Simulation summary

* the (21-34) twin boundary in WC-type TaN: PBEsol + Landauer transport (remark: the same calculation in r2SCAN missed its lab check on pure metals' clean boundaries; a lower structure may exist; sensitive to the cell, as the crystal has few channels) AR_↑ 247 fΩ m², AR_↓ 127 fΩ m²
* V(110)–Ir(111) contact (bcc V, fcc Ir), bottom-up, matched 15:14 in-plane cells, ≤ 1.8% lattice strain, aligned close-packed directions: LDA + Landauer transport (remark: the same calculation in r2SCAN missed its lab check; an idealized interface; its magnetic state is unsure) AR_↑ 1.37 fΩ m², AR_↓ 1.37 fΩ m²
* Mn impurity in a Σ3 [1-10](112) symmetric tilt boundary of FCC Rh, replacing Rh, 2.83 solute atoms per nm²: LDA + Landauer transport (remark: the same calculation in r2SCAN missed its lab check on pure metals' clean boundaries; the solute hardly binds there; the solute's site lies off the boundary plane; what a magnetic solute adds depends strongly on the functional; may not be converged) AR_↑ 0.815 fΩ m², AR_↓ 1.02 fΩ m²